Computed values

At the RPBE//rev-vdW-DF2 level, the dissociation step *Ru(CH$_{2}$CHCHCH)(CO)$_{3}$ → *Ru(CO)$_{3}$ + *CH$_{2}$CHCHCH on the (0001) facet of Ru (remark: the barrier may be far too high, as the path may not begin at the reactant's lowest pose) shows an activation energy from the adsorbed reactant of 0.18 eV.